DFT-r2SCAN run on CaK2I4 [C2/m] finished: elastic Debye temperature = 136.6 K
DFT-r2SCAN run on PdSiTe [Pca2_1] finished: elastic Debye temperature = 334.2 K
DFT-PBEsol run on RuPtAl2 [P4/mmm] finished: elastic Debye temperature = 466.7 K
DFT-PBEsol run on Ge2HfSiO8 [Pmmm] finished: elastic Debye temperature = 674.2 K
DFT-PBEsol run on BeMg3S2Se2 [R3m] finished: elastic Debye temperature = 308.3 K
DFT-r2SCAN run on Rb2CaF2I2 [I4/mmm] finished: elastic Debye temperature = 196.6 K
DFT-r2SCAN run on Sc2GaSb [Cmcm] finished: elastic Debye temperature = 339.8 K
DFT-r2SCAN run on Sc5NbRu8In2 [P2/m] finished: elastic Debye temperature = 392.4 K
DFT-PBEsol run on B4P3Bi [Amm2] finished: elastic Debye temperature = 636.7 K
vdW-DF-C09 run on BaAg2Ga [R-3m] finished: elastic Debye temperature = 198.6 K
DFT-r2SCAN run on NbVIr10 [C2/m], on the lattice of ZrNbIr10 finished: elastic Debye temperature = 420.1 K
DFT-r2SCAN run on V3CAs [Cmcm] finished: elastic Debye temperature = 522.0 K